Calculated properties

Calculations on rhombohedral AlVO3 (space group R3c) with HSE06 fit to orders, Monte Carlo yield a HSE06 Curie temperature by total-energy mapping of 43 K.

Calculations on triclinic iron(III) oxide (Fe2O3) (space group P-1) (transition: Curie) with HSE06 fit to orders, Monte Carlo yield a HSE06 Curie temperature by total-energy mapping of 799 K. Measurements on Fe2O3 (phase not stated) find a Curie temperature of 948 K (ferrimagnetic form).